Computed values

1. ZrTa4C5 (space group R-3m), neutral Zr antisite on the Ta site (site 2 of 2), vs. pure elements, 40 atoms/cell: r2SCAN formation energy E_f -0.58 eV
2. TaWCSi (space group P-1), neutral Ta vacancy (16-fold site), under +1.2% of biaxial strain in the (001) plane (on the ordered crystal's own axes), 24-atom cell, from the pure elements: PW91 (remark: doubtful: it includes the strain energy of another functional's geometry) formation energy E_f 1.48 eV
3. body-centered cubic tantalum, neutral interstitial Ta, vs. pure elements, 32 atoms/cell: PET-OMAD-S (machine-learned potential) formation energy E_f 6.86 eV
4. gallium antimonide (GaSb) (space group P3m1), neutral interstitial Sb, supercell size: 36 atoms, chemical potential limit: Ga-rich: SCAN (remark: doubtful: it includes the strain energy of another functional's geometry) formation energy E_f 2.73 eV